First-principles data

HSE06-D3(BJ)//r2SCAN+rVV10 gives the reaction BCl3(g) → BCl2* + Cl* (dissociative adsorption) at two bonded surface atoms (bare Si and bare Si) on Si(110) surface with its remaining dangling bonds terminated by H (surface cell area 1.25 nm²) (remark: r2SCAN+rVV10 missed its lab check on barriers; a barrierless path may exist) a forward reaction barrier from the adsorbed state of 0.04 eV, a transition state energy with respect to the isolated reactants of -0.44 eV, a reverse barrier of 1.98 eV and an energetic span of the reaction path (largest rise from any state to a later one) of 0.04 eV.

HSE06-D3(BJ)//r2SCAN+rVV10 gives the reaction O-H* + AlMe2(OiPr) → O-AlMe(OiPr)* + CH4 (AlMe2(OiPr) = isopropoxodimethylaluminium) on OH-terminated amorphous SiO₂ (4.1 OH nm⁻²) (1.45 nm² surface unit cell) (remark: r2SCAN+rVV10 missed its lab check on barriers; one patch of a glass that a learned potential made; the adsorbed and transition states count from slightly different forms of the surface; the slab has a lower form) a transition-state energy relative to the adsorbed state of 0.70 eV.

optB88-vdW//r2SCAN+rVV10 gives the reaction RuO4 → RuO3* + O* at a full inhibitor layer of ethanethiol (bound by EtSH → C2H5S* + ½ H2; 6.3 per nm²), less one molecule per cell, on Ru(0001) (clean surface) (1.57 nm² surface unit cell) (remark: not checked against measurements; an unconfirmed saddle; its electronic state is in doubt; the inhibitors move aside, over an unknown barrier) a transition-state energy relative to the adsorbed state of 0.36 eV.

HSE06-D3(BJ)//r2SCAN+rVV10 with a ωB97M-V cluster correction predicts that the etch step (*Ge)(*GeF)(*Si)SiF + HF(g) → (*GeF)(*Si)SiF2 + *GeH (HF breaking the Si-Ge back bond) on F-terminated Si₀.₅Ge₀.₅(100)-(2×1) with one F per dimer atom (Si site, nearest neighbors before the step: F 1.59 Å, Si 2.35 Å, Ge 2.39 Å, Ge 2.47 Å, bond broken: 2.39 Å, cell area: 1.22 nm²) (remark: r2SCAN+rVV10 missed its lab check on barriers; one random arrangement of the alloy) has a ΔE‡ relative to the adsorbed reactants of 1.68 eV, a barrier height relative to the separated reactants of 1.20 eV and a reverse barrier of 1.82 eV.

optB88-vdW//r2SCAN+rVV10 gives the reaction C4H12NOSi* + H2O → C4H13NOSi + OH* at a full inhibitor layer of bis(dimethylamino)dimethylsilane (bound by SiMe2(NMe2)2 + H* → SiC4H12N* + C2H7N; 1.7 per nm²) on OH-terminated amorphous HfO₂ (6.7 OH nm⁻²) (1.19 nm² surface unit cell) (remark: r2SCAN+rVV10 missed its lab check on layers' densities and losses; one patch of a glass that a learned potential made) a transition-state energy relative to the adsorbed state of 0.54 eV, a TS energy relative to separated reactants of -0.10 eV, a ΔE_rxn (separated reactants → adsorbed products) of -0.12 eV, an overall energy change of reaction from isolated reactants to isolated products of 1.13 eV and a desorption energy of the gaseous by-product of 1.25 eV.

rev-vdW-DF2//r2SCAN+rVV10 gives the etch step *Ti + *OH + HCl(g) + H2O(g) → *Ti-Cl + H2O(g) + H2O(g) (HCl turning OH into H2O, with H2O as the proton's relay) on anatase TiO₂(001) hydroxylated to 4.7 terminal OH per nm² (surface unit cell of 1.28 nm²) (remark: not checked against measurements; a barrierless path may exist; a higher saddle may lie on the way; the saddle covers only a later part of the step) a barrier height measured from the initial state of the reaction path of 0.18 eV, a TS energy relative to separated reactants of -0.97 eV and an overall barrier including desorption (largest rise from any state to a later one) of 1.30 eV.

rev-vdW-DF2//r2SCAN+rVV10 gives the etch step CCl4(g) → CCl3 (near the surface, with no covalent bond to it) + Cl (on 1 Al) (CCl4 breaking its C-Cl bond) on clean Al(111) slab (surface unit cell of 1.10 nm²) (remark: not checked against measurements; the path was followed in a higher electronic state) an intrinsic barrier from the adsorbed state of 0.03 eV, a TS energy relative to separated reactants of -0.34 eV, a reverse barrier of 0.62 eV and an effective barrier, defined as the largest rise from any state to a later state of 0.03 eV.

RPBE//r2SCAN+rVV10 predicts that the reaction H* + H* → H2(g) (recombinative desorption) at neighbouring atoms of two dimers in one row (Si-H and Si-H) on otherwise clean (2×1)-Si(001) with a lone As atom right below the active site (surface cell area 2.36 nm²) (remark: r2SCAN+rVV10 missed its lab check on barriers; a bare dimer is flat rather than buckled in some state; its electronic state is in doubt; the path was followed in a higher electronic state) has a forward reaction barrier, Ea,fwd of 2.35 eV and an energy barrier of the reverse surface reaction, from adsorbed products of 0.14 eV.

HSE06-D3(BJ)//r2SCAN+rVV10 gives the etch step *GaCl + Cl2(g) → *GaCl-Cl + Cl (on 1 N) (Cl2 splitting its Cl-Cl bond; once the site has reacted with 1 Cl2) on bare GaN(101̄0) surface (surface unit cell of 0.99 nm²) (remark: not checked against measurements; a barrierless path may exist; a higher saddle may lie on the way; a lower path may exist; the saddle covers only a later part of the step) a barrier height measured from the initial state of the reaction path of 0.61 eV and a TS energy relative to separated reactants of -2.35 eV.

r2SCAN+rVV10 gives the reaction Cl(g) + H* → HCl(g) (abstraction by a radical) at a surface C atom at a step's edge on hydrogen-covered (0001) face of 4H-SiC with bilayer-high surface steps (surface cell area 2.62 nm²) (remark: this method missed its lab check on barriers; a barrierless path may exist; a higher saddle may lie on the way; other bonds change too) a forward barrier from the beginning of the reaction path of 0.71 eV, a transition state energy with respect to the isolated reactants of -0.39 eV, a backward barrier from an intermediate of 0.40 eV and an overall energy barrier including desorption (largest rise from any state to a later one) of 0.91 eV.

RPBE//r2SCAN+rVV10 predicts that the reaction O-H* + Ru(tmm)(CO)3 → O-Ru(CO)3(tmm·H)* (Ru(tmm)(CO)3 = tricarbonyl(trimethylenemethane)ruthenium) on disordered RuO2 layer on Ru(0001), with 3.8 OH per nm² (a model of ruthenium's native oxide) (1.57 nm² cell) (remark: r2SCAN+rVV10 missed its lab check on barriers; a lower path may exist; includes a change of the surface's moments; its electronic state is in doubt; one patch of a glass that a learned potential made; the adsorbed molecule has a nearly broken bond) has a transition-state energy relative to the adsorbed state of -0.02 eV.

HSE06-D3(BJ)//r2SCAN+rVV10 gives the reaction N-H* + N-AlMe2* → (N)2AlMe* + CH4 (later ligand exchange; following N-H* + AlMe3 → N-AlMe2* + CH4; the grafted Al is bonded to one N and one NH2 of the surface) on AlN(101̄0) with adsorbed NH₂ (one per top Al) and H (one per top N) (surface cell area 0.93 nm²) (remark: r2SCAN+rVV10 missed its lab check on barriers; a higher saddle may lie on the way; a lower path may exist) a forward reaction barrier, Ea,fwd of 1.63 eV and an energy barrier of the reverse surface reaction, from adsorbed products of 1.02 eV.

RPBE//r2SCAN+rVV10 predicts that the reaction imidazole → C3H3N2* + H* (by C-H scission) on bare Cu(111) (0.88 nm² cell) (remark: r2SCAN+rVV10 missed its lab check on barriers) has a transition-state energy relative to the adsorbed state of 1.43 eV and a TS energy relative to separated reactants of 1.36 eV.

rev-vdW-DF2//r2SCAN+rVV10 predicts that the reaction Ru(cymene)(chd) → Ru(cymene)* + chd (Ru(cymene)(chd) = (1,3-cyclohexadiene)(p-cymene)ruthenium) on amorphous WO₃ surface bearing 4.1 OH groups per square nanometer, a model of the native oxide on W metal (1.46 nm² surface unit cell) (remark: r2SCAN+rVV10 missed its lab check on barriers; a lower path may exist; an electron probably moves on adsorption; from a constrained structure, not a true saddle; one patch of a glass that a learned potential made; the adsorbed molecule is an ion) has a transition-state energy relative to the adsorbed state of 1.92 eV.

RPBE//r2SCAN+rVV10 gives the etch step (*Ge)3GeH + HF(g) + HF(g) → (*Ge)3GeF + HF(g) + H2(g) (HF replacing H, with a second HF as the proton's relay) on H-terminated Ge(111) (one H per surface Ge atom) (1.25 nm² supercell) (remark: r2SCAN+rVV10 missed its lab check on barriers) a ΔE‡ relative to the adsorbed reactants of 1.27 eV, a barrier height relative to the separated reactants of 1.16 eV and a backward activation energy Ea,b (adsorbed products as reference) of 1.70 eV.

r2SCAN+rVV10 predicts that the reaction SiH4(g) + H* → SiH3* + H2(g) (exchange with a surface group; the molecule's H atom bonds to the surface group's H atom, and the rest of the molecule stays on the surface) at a surface P atom on H-covered In0.5Ga0.5P(001)-2×2 (one H on each dimer, 1.28 nm² cell) (remark: not checked against measurements; one random arrangement of the alloy) has a forward reaction barrier from the adsorbed state of 1.64 eV, a transition state energy with respect to the isolated reactants of 1.37 eV, an energy barrier of the reverse surface reaction, from adsorbed products of 1.27 eV and an overall energy barrier including desorption (largest rise from any state to a later one) of 1.64 eV.

HSE06-D3(BJ)//r2SCAN+rVV10 with a CCSD(T) cluster correction gives the etch step (*N)2(*NH)Si(OH) + H2O(g) → (*N)(*NH)Si(OH)2 + *NH (H2O breaking the Si-N back bond (to *N)) on β-Si₃N₄(0001) with surface group densities of 6.0 nm⁻² for OH and 6.0 nm⁻² for NH (1.50 nm² supercell) (remark: r2SCAN+rVV10 missed its lab check on barriers; the surface is metastable, as it has a lower form) a ΔE‡ relative to the adsorbed reactants of 2.10 eV, a barrier height relative to the separated reactants of 1.55 eV and a reverse barrier of 0.92 eV.

r2SCAN+rVV10 gives the reaction SiCl2(g) + H* → SiHCl2* (insertion in a surface bond) at a surface Si atom at a step's edge on hydrogen-covered (0001̄) face of 4H-SiC with bilayer-high surface steps (surface cell area 2.62 nm²) (remark: not checked against measurements) a forward reaction barrier from the adsorbed state of 0.91 eV, a transition state energy with respect to the isolated reactants of 0.15 eV and a reverse barrier of 1.86 eV.

r2SCAN+rVV10 gives the reaction O-H* + (O)2AlCl* → (O)3Al* + HCl (later ligand exchange; following O-H* + AlCl3 → O-AlCl2* + HCl and then O-H* + O-AlCl2* → (O)2AlCl* + HCl; the grafted Al is bonded to two O and one OH of the surface) on α-phase Al₂O₃(0001) surface after hydroxylation, with an areal density of bridging OH of 15.3 nm⁻² (surface cell area 1.37 nm²) (remark: this method missed its lab check on barriers; the products lie above the transition state; the saddle covers only part of the step) a forward reaction barrier, Ea,fwd of 1.49 eV and an overall energy barrier including desorption (largest rise from any state to a later one) of 2.16 eV.

r2SCAN+rVV10 gives the etch step HBr(g) → Br (on 1 Ga) + H (on 1 As) (HBr splitting its H-Br bond, starting over Ga and As) on bare (110) surface of GaAs (1.35 nm² supercell) (remark: not checked against measurements; no saddle was found; the barrier from the intact adsorbed state is unknown) a forward barrier from the starting geometry of the path of 0.00 eV.

rev-vdW-DF2//r2SCAN+rVV10 predicts that the ligand transfer O* + NbF5 → O-NbF4* + F*, which hands F to a top Cu atom (originally bonded to 1 O) on bare Cu2O(111) (1.24 nm² cell) (remark: not checked against measurements; a higher saddle may lie on the way; a ligand has nearly transferred in the adsorbed state; a lower path may exist; a spin crossing wasn't calculated; a surface atom is also pulled from its site; an electron probably moves on adsorption; its electronic state is in doubt; much of the barrier may be the way back from a partly reacted state; other bonds change too; the surface has already gained unpaired spins) has an intrinsic barrier from the adsorbed state of 0.77 eV.